Calculated properties

Calculations on Si4PN3 [C2/m] with MS-B86bl (remark: doubtful: it includes the strain energy of another functional's geometry) yield a ΔE_mix vs. Pnnm SiN and Pnnm SiP of 264.8 meV atom⁻¹. Calculations on Si2PN [P2/m] with r²SCAN0 (remark: doubtful: it includes the strain energy of another functional's geometry) yield a ΔE_mix vs. Pnnm SiN and Pnnm SiP of 272.6 meV atom⁻¹.